DFT results

When the ordered Ca$_{0.5}$Sr$_{0.5}$F$_2$ (11$\bar{2}$0) surface (R$\bar{3}$m) (7.9 Å film) is calculated with RPBE+D3, the electron affinity is 1.0 eV. We ran PBE0@PBE on a sheet of ordered Hf$_{0.5}$Zr$_{0.5}$S$_2$ (C2/m) (1 layer) and found that its electron affinity is 4.5 eV. When a (110) film of AlP (about 10 Å thick, with N for the outermost P) is calculated with DFT-PBEsol, the electron affinity is 4.5 eV. When the ordered GaAs$_{0.2}$Sb$_{0.8}$ (100) surface (I$\bar{4}$) (19.0 Å film) is calculated with DFT-PBEsol, the electron affinity is 4.1 eV. We ran HSE06@PBE on a sheet of MoSeTe (P$\bar{3}$m1) (1 layer) (remark: doubtful) and found that its electron affinity is 3.8 eV. When the matlockite-type BaFCl (100) surface (11.1 Å film) is calculated with vdW-DF-cx, the electron affinity is 0.4 eV. We ran DFT (LDA) on a Si atom occupying a B lattice site ($\mathrm{Si_{B}}$) in a sheet of AlBN$_2$ (1 in 8) and found that its electron affinity is 2.8 eV. We ran revPBE on the (110) surface of rutile HfO2 (P42/mnm) (10.4 Å film) and found that its electron affinity is 3.9 eV. As measured, HfO2 (phase not stated) has an electron affinity of 2.5 eV. We ran HSE06@PBE on the GeSi$_2$ (001) surface (C2/m) (13.5 Å film, hydrogen-capped) and found that its electron affinity is 3.4 eV. When the Pb$_3$SeTe$_2$ (10$\bar{1}$0) surface (P$\bar{3}$m1) (15.5 Å film) is calculated with HSEsol, the electron affinity is 4.0 eV. When a sheet of PtSnSe$_4$ (C2/m) (2 layers) is calculated with DFT (LDA), the electron affinity is 5.1 eV. When a sheet of MoWS4 (C2/m) (3 layers) is calculated with DFT-r2SCAN, the electron affinity is 4.3 eV.